Computed values

Task: estimate the PBEsol result for Zn3STe2 in C222.
Answer: softest optical mode frequency at q = 0 (negative if unstable) 39.67 1/cm

Task: estimate the HSE06 result for Hf1 O6 Sc2 Sr1 in No. 123.
Answer: calculated direct gap E<sub>g</sub>,dir 3.151 eV

Q: What does PBEsol give for Ba1 O9 Sr2 Ti3 in No. 164 (under biaxial strain of +2.4% in the (0001) plane)?
A: The effective mass of electrons is 0.56 m_0.

Q: What does PBEsol give for Al2 Be8 Co1 Ir1 in No. 115 (under uniaxial strain of -0.5% in the [100] direction) (remark: doubtful)?
A: The effective mass of electrons is 0.38 m_0.